α-AlF3(01-12) at its sixfold site, ligand transfer F* + HCl → Cl* + HF, which hands Cl to a top Al atom (originally bonded to 6 F), 1.92 nm² cell; HSE06-D3(BJ)//r2SCAN+rVV10 (remark: not checked against measurements); energy of the most stable bound state found, relative to the separated reactants: -1.19 eV; E(separated products) − E(most strongly bound state found): 1.44 eV
InF3(01-12) slab, ligand transfer F* + SiCl4 → Cl* + SiFCl3, which hands Cl to a top In atom (originally bonded to 6 F), in-plane supercell area: 1.17 nm2; rev-vdW-DF2//r2SCAN+rVV10 (remark: not checked against measurements); energy of the most stable bound state found, relative to the separated reactants: -1.13 eV; E(separated products) − E(most strongly bound state found): 0.30 eV
fluorinated β-Ga2O3(010), with 11.6 F per nm², ligand transfer F* + Hhfac → hfac* + HF, which hands hfac to a top Ga atom (originally bonded to 3 F and 2 O), 1.37 nm² cell; rev-vdW-DF2//r2SCAN+rVV10 (remark: not checked against measurements; the surface is metastable, as it has a lower form); energy of the most stable bound state found, relative to the separated reactants: -1.60 eV; E(separated products) − E(most strongly bound state found): 0.82 eV